Calculated properties

At the rev-vdW-DF2 level, CuSn3O4 (P4mm) (on the lattice of CdSn3O4) shows an average nearest-neighbor distance of 2.162 Å and an avg. NN distance at the Cu site (4 neighbors) of 1.986 Å.

According to PBE, Ba2SnTiO6 (P4/mmm) (under biaxial strain of +4.5% in the (001) plane) has a calculated band-gap energy of 1.52 eV.

At the r2SCAN level, Y3Sc4N7 (R-3m) (43% unlike-species pairs, R-3m ordering) shows an electron effective mass of 0.22 m₀.

At the MEAM (force field) level, rock-salt aluminum nitride (under uniaxial strain of +2% in the [111] direction, other dimensions fixed) shows a strain energy of 6.568 meV atom⁻¹ and a uniaxial normal stress (compression negative) of 12.07 GPa.